Computed values

MgO [Fm-3m], interstitial C, charge +4 / r2SCAN / C-O bond length (4 nearest O atoms): 1.41 Å / spring constant along the C–O axis for each of the 4 nearest O atoms: 11.5 eV/Å² / C-Mg bond length (4 nearest Mg atoms): 2.21 Å / spring constant along the C–Mg axis for each of the 4 nearest Mg atoms: 7.5 eV/Å²